Calculated properties

HSE06 predicts that a Ga-for-Zn substitution (GaZn) (4-fold site) in Sr2Zn3InAl4 in C222 (1 in 9) has a density of states within about 0.4 eV of the Fermi energy of 0.265 states/eV per atom. DD-RSH-CAM predicts that a Te-for-Zn substitution (TeZn) in ZnO (5.56% Te) (remark: doubtful) has a calculated largest energy gap near the Fermi level of 2.183 eV. Experimentally, undoped ZnO (P63mc) has a band gap of 3.2 eV (300 K). r2SCAN+rVV10 gives a neutral Se-site vacancy (VSe) (site 2 of 4) in NbWMo2Se8 in Imm2 (24-atom cell) (remark: doubtful: the cell's symmetry or starting geometry may have kept it from a lower structure) a density of states within about 0.4 eV of the Fermi energy of 0.337 states/eV per atom. HISS predicts that In substituting for Ga in Sc2GaAl2N5 in R-3m (1 in 4) has a calculated largest energy gap near the Fermi level of 3.096 eV and a calculated energy separation between the highest filled and lowest empty states of 3.096 eV. r²SCAN predicts that a Cu-for-Pt substitution (CuPt) in ZrPt2Ag in I4/mmm (1 in 16) has a density of states within about 0.4 eV of the Fermi energy of 0.359 states/eV per atom. HSE06 gives a neutral As-site vacancy (VAs) (site 1 of 7) in Ga4Al4As7Sb in Cm (32-atom cell, from the pure elements) (remark: doubtful: it includes the strain energy of another functional's geometry) an E_form of 3.6 eV. r2SCAN+D3(BJ) gives the (100) facet of alpha-Na2UO4 (11.4 Å film) an IP of 6.0 eV. GGA-PBEsol gives ZrV2N4 in Cmcm a mean atomic volume of 9 Å^3/atom. LDA predicts that the (100) surface of MgNiIn in Pnma (17.0 Å film) (remark: doubtful: it includes the strain energy of another functional's geometry) has a surface formation energy of 1.4 J/m2. r2SCAN+D3(BJ)-ATM+SOC gives a neutral In-on-Pd antisite defect (InPd) in PdIn6 in P4/mmm (28-atom cell) a density of states within about 0.4 eV of the Fermi energy of 0.430 states/eV per atom. GGA-PBEsol gives Pt5Cu in P4/mmm a density of states within about 0.2 eV of the Fermi energy of 1.538 states/eV per atom. HSE06 predicts that a Fe-for-Co substitution (FeCo) (3-fold site) in Rb5Co2O4 in P-1 (1 in 8) has a calculated energy separation between the highest filled and lowest empty states of 2.287 eV, a total spin moment per cell of 21 μB and a largest local spin magnetic moment μ_spin of 3.283 μB. LDA gives rock-salt InTe a density of states within about 0.4 eV of the Fermi energy of 0.455 states/eV per atom. PET-MAD-S 1.6 (machine-learned potential) gives CaYAsS in R3m a K0 of 60 GPa. r²SCAN gives SrHg2In2 in I4/mmm a unit-cell edge length a of 4.617 angstrom and a lattice parameter c of 12.82 angstrom. HSE06 gives a neutral Co-on-Sc antisite defect (CoSc) in Sc2CoAl3 in P63/mmc (36-atom cell, from the pure elements) (remark: doubtful: it includes the strain energy of another functional's geometry) an E_form of -1.1 eV. WC predicts that the (100) surface of Ta4Mo3 in C2/m (10.1 Å film) has a vacuum work function of 3.8 eV. HSE06 gives the (110) facet of TiV2 in I4/mmm (8.6 Å film) a density of states within about 0.2 eV of the Fermi energy of 0.979 states/eV per atom. GGA-PBEsol predicts that neutral C in an interstitial position (C_i) in Ba2SrIn in P4mm (32-atom cell, from the pure elements) has an E_form of 1.2 eV. r²SCAN predicts that the (11-20) facet of RuCo2Ni2Al5 in Cm (8.1 Å film) has a mean distance to the closest neighbouring atom of 2.453 angstrom, a vertical distance between the film's topmost and bottommost nuclei of 6.219 angstrom and a shortest interatomic distance d_min of 2.404 angstrom. LDA predicts that the (100) facet of ZrNi5B2 in Immm (8.4 Å film) (remark: doubtful: it includes the strain energy of another functional's geometry) has a surface formation energy of 3.0 J/m2. HSE06 predicts that the (11-20) facet of Hf2GaC in P63/mmc (4.9 Å film) has a density of states within about 0.2 eV of the Fermi energy of 0.534 states/eV per atom. LDA predicts that Y2Cr2CoAl in C2/m (remark: doubtful: it includes the strain energy of another functional's geometry) has an enthalpy of mixing ΔH_mix from the R-3m end members Y2Cr3Al and Y2Co3Al of 7.248 meV per atom. HISS predicts that a (001) thin film of KNaZnSe2 (about 8 Å thick (on the ordered crystal's own axes), with S for the outermost Se) has an electron affinity χ of 2.1 eV.